Calculated properties

With r²SCAN, we obtain for the (001) surface of PdP2O6 (Pmna) (ending in half a plane of O over 2 O and PdP2, from the bulk band edges) an ionization energy of 8.25 eV.
Calculations on a F6 Li1 Ru1(011̄2) slab (R3̄) (outermost layer F, subsurface 2 F, from the bulk band edges) with r²SCAN yield an ionization energy of 9.18 eV.
With r²SCAN, we obtain for an O7 Pr3 Sb1(110) slab (Cmcm) (outermost layer a half layer of O, subsurface O, from the bulk band edges) (remark: 4f levels left out) an ionization energy of 5.86 eV.
With HSE, we obtain for a Mn1 O6 Sr2 Zr1(311) slab (Fm3̄m) (outermost layer SrO (out of SrO₃), subsurface Mn, from the bulk band edges) an ionization energy of 5.02 eV.
With r²SCAN, we obtain for the (100) surface of RbF·H2O (Pnma) (ending in O over 2 H, from the bulk band edges) an ionization energy of 8.12 eV.
Calculations on a SrTeO₃·H₂O(100) slab (P2₁/c) (outermost layer H, subsurface O, from the bulk band edges) with HSE yield an ionization energy of 7.09 eV.
With r2SCAN+rVV10, we obtain for an In2 Sb4 Sn1 Zn1(101) slab (I4̄2m) (outermost layer a half layer of Zn, subsurface Sb, from the bulk band edges) an ionization energy of 4.57 eV.
With r²SCAN, we obtain for the (110) surface of BaZn2Si2O7 (Cmcm) (ending in 2 O over Si, from the bulk band edges) an ionization energy of 7.12 eV.
Calculations on a Ba1 Bi2 O6(0001) slab (P3̄1m) (outermost layer a half layer of Ba, subsurface 3 O, from the bulk band edges) with r²SCAN yield an ionization energy of 5.32 eV.
Calculations on a tetragonal magnesium orthotitanate(001) slab (outermost layer a half layer of Mg, subsurface O, from the bulk band edges) with HSE yield an ionization energy of 7.27 eV.
With HSE, we obtain for a Fe2 S2 Tl1(011) slab (Cmcm) (outermost layer S, subsurface S and Tl₂Fe₄, from the bulk band edges) an ionization energy of 4.41 eV.
With HSE, we obtain for the (101) surface of C16H20CoN14S2 (P-1) (ending in S over H, half a plane of H4N2, 2 C, C2HN and H, from the bulk band edges) an ionization energy of 6.20 eV.
Calculations on a Cd1 S2 Zn1(001) slab (P4̄m2) (outermost layer a half layer of Cd, subsurface S, from the bulk band edges) with r²SCAN yield an ionization energy of 5.54 eV.
With HSE, we obtain for the (010) surface of Na2Pd(NO3)4 (P21/c) (ending in half a plane of O over N, 2 O, half a plane of O, O, N, Na, O, Pd, O, Na, N, O, 2 O, 2 O, N, N, 2 O, 2 O and O, from the bulk band edges) an ionization energy of 8.61 eV.
Calculations on the (001) surface of Ba3MnSb2O9 (C2/c) (ending in half a plane of Mn over O, from the bulk band edges) with r2SCAN+U yield an ionization energy of 3.80 eV.
With HSE, we obtain for a Bi6 Mg1 Nb3 O18(100) slab (P1) (outermost layer O, subsurface Bi, from the bulk band edges) an ionization energy of 6.82 eV.
With r2SCAN+rVV10, we obtain for a Cd2 Hg1 S3(110) slab (Cmc2₁) (outermost layer HgCdS₂, subsurface Cd₂S₂, from the bulk band edges) an ionization energy of 6.03 eV.
With HSE, we obtain for the (100) surface of thiospinel CoRh2S4 (Fd-3m) (ending in Co over 2 S, from the bulk band edges) an ionization energy of 6.09 eV.
With r²SCAN, we obtain for the (010) surface of Li2CdSiS4 (Pmn21) (ending in Li2S2 over S, from the bulk band edges) an ionization energy of 6.19 eV.
Calculations on an As1 Ge2 P3 Zn2(100) slab (C2) (outermost layer a half layer of P, subsurface ZnGe, from the bulk band edges) with r²SCAN yield an ionization energy of 5.46 eV.
With r2SCAN+rVV10, we obtain for a S3 Se1 W2(0001) slab (P6̄m2) (outermost layer S, subsurface W, S and Se, from the bulk band edges) an ionization energy of 5.24 eV.
Calculations on the (110) surface of SrVN2 (P21/c) (ending in half a plane of V2N4 over SrV, from the bulk band edges) with HSE yield an ionization energy of 3.52 eV.
Calculations on a scandium arsenate(001) slab (Cmcm) (outermost layer a half layer of Sc, subsurface O, from the bulk band edges) with r²SCAN yield an ionization energy of 6.08 eV.
With r²SCAN, we obtain for an Ag2 Ga1 In1 S4(101) slab (I4̄) (outermost layer S, subsurface In, from the bulk band edges) an ionization energy of 6.02 eV.